Computed values

| Compound | Theory | Remark | Reaction enthalpy at 298 K [eV] |
|---|---|---|---|
| reaction NiCp2(g) + CH3CH(CH3)OH(g) → Ni(s) + 2 CpH(g) + CH3C(CH3)O(g) | ωB97M-V with measured sublimation enthalpies | this method missed its lab check | -0.17 |
| solid tungsten formation via WCl5(g) + 5/2 H2O(g) → W(s) + 5/4 O2(g) + 5 HCl(g) | ωB97M(2) with measured sublimation enthalpies | the same calculation in ωB97M-V missed its lab check | 6.40 |